Calculated properties

[LAK on r2SCAN geometries] reduced-density amorphous InGaZnO4 (ρ = 5.24 g cm⁻³), In atom (bonded to 4 O and 1 H; to 6 O without the defect; 1.93 Å from the defect) at an O vacancy holding two H (charge 0; as two H on metals; the missing O was bonded to 2 In and 2 Zn; nearest metals Zn at 2.1 Å, In at 2.2 Å, Zn at 2.6 Å, In at 3.2 Å and Ga at 3.4 Å) (remark: such values missed their lab check, which had only other elements; a learned potential made the glass; includes a lasting rearrangement of the glass; the sign means little, as η is near 1): ¹¹⁵In quadrupolar coupling constant C_Q = -193 MHz
[HSE06 on r2SCAN geometries] amorphous mixed oxide of indium, gallium and zinc in the atomic proportions 4:2:3, In atom (bonded to 5 O; 3.76 Å from the defect) at an O vacancy holding two H (charge +2; as one H on metal and a hydroxyl; the missing O was bonded to 4 In; nearest metals In at 2.1 Å, In at 2.3 Å, In at 2.6 Å, In at 2.6 Å and In at 3.3 Å) (remark: such values missed their lab check, which had only other elements; a learned potential made the glass): ¹¹⁵In quadrupolar coupling constant C_Q = -272 MHz